{"compound": "GeSbSe", "space_group": "C2/m", "method": "vdW-DF3-opt1", "remark": "doubtful: it includes the strain energy of another functional's geometry", "E_form [eV atom⁻¹]": -0.04}
{"compound": "(001) V₁₁Fe surface", "space_group": "Immm, No. 71", "system": "18.6 Å thick layer", "method": "HISS", "remark": "doubtful: it includes the strain energy of another functional's geometry", "surface energy γ [J/m²]": 2.86}
{"compound": "MgLaPt₂Al₂", "space_group": "P-3m1, No. 164", "method": "MGGAC", "density of states N(E) averaged over approximately EF ± 0.2 eV [states/eV per atom]": 0.541}
{"compound": "LaRhAsF", "space_group": "P4/nmm", "system": "(100) surface, 12.0 Å film", "method": "r2SCAN+SOC", "density of states N(E) averaged over approximately EF ± 0.2 eV [states/eV per atom]": 0.316}
{"compound": "(001) YCo₂In surface", "space_group": "Pmma, No. 51", "system": "21.2 Å thick layer", "method": "HISS", "net magnetization [μB/atom]": 0.85}
{"compound": "MgTe", "space_group": "R-3m", "system": "sheet, 1 layer", "method": "rMS-RPBEl", "IP [eV]": 6.01}
{"compound": "(11-20) Sr₂AsI surface", "space_group": "R-3m, No. 166", "system": "4.6 Å thick layer", "method": "PBEsol", "surface energy γ [J/m²]": 0.57}
{"compound": "BiIn₃Te₆", "space_group": "P2₁/m, No. 11", "method": "r2SCAN+D3(BJ)", "average interlayer spacing [angstrom]": 12.42}
{"compound": "La₂O", "space_group": "P4/mmm, No. 123", "system": "P at the O position, substitution level 1/8", "method": "PBEsol", "density of states N(E) averaged over approximately EF ± 0.4 eV [states/eV per atom]": 0.884}
{"compound": "RhCu3Ga3", "space_group": "P63/m", "system": "(0001) surface, 10.3 Å film", "method": "PET-MAD-S 1.6 (machine-learned potential)", "surface energy γ [J/m²]": 1.18}
{"compound": "(001) Au₄Al surface", "space_group": "I4/m, No. 87", "system": "9.5 Å thick layer", "method": "r²SCAN", "surface energy γ [J/m²]": 1.21}
{"compound": "(010) Hf₂ZrRhAu₂Al₃ surface", "space_group": "Amm2, No. 38", "system": "11.6 Å thick layer", "method": "HSE06", "WF [eV]": 3.69}
{"compound": "Ga₅AlP₆", "space_group": "Pmm2, No. 25", "system": "Si at the P position (site 1 of 4), substitution level 1/12", "method": "PBEsol", "ΔE_sub [eV]": 2.13}
{"compound": "CsRbCd₂OSe₂", "space_group": "P-1, No. 2", "method": "mBEEF", "remark": "doubtful: it includes the strain energy of another functional's geometry", "E_form [eV atom⁻¹]": -1.14}
{"compound": "Mn₂Fe₉Pt", "space_group": "P2/m, No. 10", "method": "PBEsol", "unit-cell parameter a [angstrom]": 6.353, "cell length b [angstrom]": 2.795, "lattice parameter c [angstrom]": 8.041}
{"compound": "RuIrO4", "space_group": "Cmmm", "system": "Cl substituting for O (next to 2 Ir and 1 Ru), 1 in 16", "method": "r²SCAN", "unit-cell parameter a [angstrom]": 6.552, "cell length b [angstrom]": 6.335, "lattice parameter c [angstrom]": 3.164, "⟨d⟩ from the doped site to its 3 NNs [angstrom]": 2.197, "relative change in volume per atom [%]": 4.229}